Calculated properties

Cs₂SiAs₂ (Ibam), tin atom occupying an arsenic lattice site, 12.5% Sn by GGA-PBEsol => computed widest gap in the density of states around EF 0.605 eV, computed ε(lowest unoccupied) − ε(highest occupied) 0.000 eV
NbC (F-43m), (110) surface, 10.2 Å film by GGA-PBE => mean density of states in a window of roughly ±0.2 eV centred on EF 0.466 states/eV per atom